Computed values

- KB₆ [Pm3̄m], Cl dopant on a B site, sublattice concentration 1/24: PET-OMat-S (machine-learned potential) substitutional energy 1.04 eV
- MgSnGe₂O₆ [R3], Bi dopant on a Ge site (site 2 of 2), sublattice concentration 1/8: SevenNet-l3i5 (machine-learned potential) substitutional energy 2.61 eV
- InPO₄ [I4₁/amd], Sn dopant on an In site, sublattice concentration 1/6: PBEsol+D3 (remark: doubtful: it includes the strain energy of another functional's geometry) substitutional energy 1.48 eV
- wurtzite InN, Ta dopant on an In site, sublattice concentration 1/18: r²SCAN+D3(BJ)-ATM substitutional energy -1.69 eV
- ordered Sn₀.₅Si₀.₅O₂ [Cmmm], Br dopant on an O site (3-fold site), sublattice concentration 1/16: r²SCAN substitutional energy 6.34 eV
- MgCo₂V₂O₈ [C2/m], Sn dopant on a vanadium site, sublattice concentration 1/4: PBEsol substitutional energy 4.16 eV
- tetragonal PbTiO₃ [P4mm], Sb dopant on a Pb site, sublattice concentration 1/8: r²SCAN+rVV10 (remark: doubtful) substitutional energy 1.46 eV
- Pd₂Ag₇ [P3̄1m], Mg dopant on an Ag site (next to 10 Ag and 2 Pd), sublattice concentration 1/21: AM05 (remark: doubtful: it includes the strain energy of another functional's geometry) substitutional energy -0.77 eV